Calculated properties

crystal  space group  case  method  remark  result
BaLa$_2$O$_4$  Pnma, no. 62  n-type carriers  HSE06+SOC  -  S at carrier concentration 1e+18 cm⁻³ and T = 600 K -562 μV/K; S at carrier concentration 1e+19 cm⁻³ and T = 600 K -365 μV/K; S at carrier concentration 1e+20 cm⁻³ and T = 600 K -178 μV/K; S at carrier concentration 1e+21 cm⁻³ and T = 600 K -43 μV/K
β-CdP2  P43212  -  r2SCAN meta-GGA  -  root-mean-square displacement of Cd along one axis at 298 K 0.110 Å; root-mean-square displacement of P along one axis at 298 K 0.093 Å
As$_4$CdMgSn$_2$  I$\bar{4}$, no. 82  -  r²SCAN+SOC  The undoped crystal's own electrons and holes change the coefficient by 10 μV/K or more up to 10¹⁸ per cm³ at 600 K and up to 10¹⁹ at 900 K, and the second set's often at heavier doping and lower temperature too. Those values, of which some even have their sign reversed, hang on the gap, and on giving electrons and holes the same relaxation time. r2SCAN usually makes a gap too narrow. HSE06 gives these bands a gap of 0.80 eV  300 K conductivity-to-relaxation-time ratio (undoped) 6.5e-05 ×10¹⁸ per Ω m s; 600 K conductivity-to-relaxation-time ratio (undoped) 0.025 ×10¹⁸ per Ω m s; 900 K conductivity-to-relaxation-time ratio (undoped) 0.23 ×10¹⁸ per Ω m s
CuI  P-3m1  -  r²SCAN+rVV10  -  root-mean-square displacement of Cu along one axis at 0 K 0.059 Å; root-mean-square displacement of I along one axis at 0 K 0.044 Å
F$_6$InMnMo  P$\bar{3}$1c, no. 163  -  r²SCAN+U  -  vibrational free energy at 50 K 41 meV atom⁻¹; vibrational free energy at 100 K 37 meV atom⁻¹; vibrational free energy at 200 K 18 meV atom⁻¹; vibrational free energy at 298 K -10 meV atom⁻¹; vibrational free energy at 600 K -136 meV atom⁻¹; vibrational free energy at 1000 K -361 meV atom⁻¹
Ag$_2$CaSe$_4$Si  I222, no. 23  -  r²SCAN+rVV10  without LO-TO splitting  ω$_{max}$(Γ) 412 cm^-1
CuTmAs2  P4/nmm  -  r2SCAN meta-GGA  -  ρ$_a$(300 K) 17 uOhm cm; resistivity ρ$_c$ at room temperature 230 uOhm cm
MgO$_3$Pd  R3c, no. 161  -  r2SCAN meta-GGA  signs depend on the cell's orientation  piezoelectric stress constant (e$_{15}$) -0.21 C m⁻²; piezoelectric stress constant (e$_{22}$) -0.28 C m⁻²; piezoelectric stress constant (e$_{31}$) -0.31 C m⁻²; piezoelectric stress constant (e$_{33}$) 0.39 C m⁻²